First-principles data

compound & system & functional & remark & result \\
\hline
clean MgO(100) surface & surface Mg atom (bonded to 5 O, and to W of the adsorbate; level with the adsorbate-free surface's top heavy atom) beside intact adsorbed W(CO)6, surface coverage 0.71 nm⁻² & r2SCAN ΔSCF on r2SCAN+rVV10 geometries & its lab check passed, but had no case like this & binding energy offset of the magnesium 2p3/2 photoemission peak from the substrate's own peak 0.63 eV; initial-state contribution to the Mg 2p3/2 core-level shift relative to the substrate peak 0.61 eV; ΔBE_final(Mg 2p3/2) vs. substrate peak 0.02 eV \\
hydroxylated α-Al2O3(0001), with 15.3 bridging OH per nm² & Mg atom (in C5H5Mg; bonded to 5 C, and to 3 O of the surface) of the adsorbed product of the step O-H* + MgCp2 → O-Mg(C5H5)* + CpH, coverage 0.73 per nm² & HSE06 ΔSCF on r2SCAN+rVV10 geometries & not checked against measurements; the product may have lower forms & core-level Mg 2p3/2 binding-energy shift (relative to Mg bonded to 10 C in gaseous MgCp2) -2.77 eV \\
amorphous SiO2 with 4.1 OH per nm² & Mg atom (bonded to 6 C, and to 2 O of the surface) of intact adsorbed MgCp2, coverage 0.69 per nm² & PBEsol ΔSCF on r2SCAN+rVV10 geometries & not checked against measurements; one small patch, and a learned potential made the glass; the surface is metastable, as it has a lower form; partly dissociated, with a bond stretched by over 18% & core-level Mg 2p3/2 binding-energy shift (relative to Mg bonded to 10 C in gaseous MgCp2) -0.88 eV \\
Si(100)-(2×1), with one H on each dimer atom & Mg atom (in C5H5Mg; bonded to 5 C, and to Si of the surface) of the adsorbed product of the step Si-H* + MgCp2 → Si-Mg(C5H5)* + CpH, coverage 0.85 per nm² & r2SCAN ΔSCF on r2SCAN+rVV10 geometries & not checked against measurements; the product may have lower forms & core-level Mg 2p3/2 binding-energy shift (relative to Mg bonded to 10 C in gaseous MgCp2) -1.29 eV; initial-state part of the Mg 2p3/2 shift (relative to Mg bonded to 10 C in gaseous MgCp2) 0.67 eV; final-state (screening) part of the Mg 2p3/2 shift (relative to Mg bonded to 10 C in gaseous MgCp2) -1.96 eV \\
a-InGaZnO4 with OH coverage of 6.9 nm⁻² & Mg atom (bonded to 6 C, and to 2 O of the surface) of intact adsorbed MgCp2, surface coverage 0.86 nm⁻² & HSE06 ΔSCF on r2SCAN+rVV10 geometries & not checked against measurements; one small patch, and a learned potential made the glass; the surface is metastable, as it has a lower form; partly dissociated, with a bond stretched by over 18%; a bond of the surface opens & core-level Mg 2p3/2 binding-energy shift (relative to Mg bonded to 10 C in gaseous MgCp2) -1.24 eV \\
bare Mo(110) & Mg atom (bonded to 2 C, and to 4 Mo of the surface) of intact adsorbed MgCp2, coverage 0.89 per nm² & r2SCAN ΔSCF on r2SCAN+rVV10 geometries & not checked against measurements; partly dissociated, with a bond stretched by over 18% & core-level Mg 2p3/2 binding-energy shift (relative to Mg bonded to 10 C in gaseous MgCp2, after adding the adsorbate-free surface's work function) -2.27 eV; initial-state part of the Mg 2p3/2 shift (relative to Mg bonded to 10 C in gaseous MgCp2, after adding the adsorbate-free surface's work function) 0.70 eV; final-state (screening) part of the Mg 2p3/2 shift (relative to Mg bonded to 10 C in gaseous MgCp2, after adding the adsorbate-free surface's work function) -2.97 eV \\